First-principles data

PBEsol gives tetragonal Cu1 N2 P1 [I-42d] (-1.6% uniaxial strain parallel to [001]) a conduction-band effective mass of 0.41 m₀. PBEsol predicts that monoclinic Cd1 Cu2 Ge1 S3 Se1 [Cm] (remark: doubtful: the gap is so narrow that the bands may be inverted) has a conduction-band effective mass of 0.06 m₀. PBEsol gives rhombohedral Se3 Sn1 Zn1 [R-3] (remark: doubtful: the gap is so narrow that the bands may be inverted) a conduction-band effective mass of 0.06 m₀. LDA gives C2H6Cd [P21/c] (at 2 GPa) a conduction-band effective mass of 0.72 m₀. r2SCAN+D3(BJ) predicts that C5H10N2Te2 [C2/c] (at 6 GPa) has a conduction-band effective mass of 1.01 m₀. GLLB-SC gives monoclinic Bi1 S3 Sc1 Se2 Sn2 [Cm] (under biaxial strain of +3.6% in the (001) plane, other dimensions fixed) a conduction-band effective mass of 0.28 m₀. PBEsol+D3(BJ) predicts that monoclinic O4 Se1 Te1 [C2] has a conduction-band effective mass of 0.44 m₀. r2SCAN+D3(BJ) gives monoclinic Hf2 S8 Sn1 Zr1 [C2/m] a conduction-band effective mass of 0.41 m₀.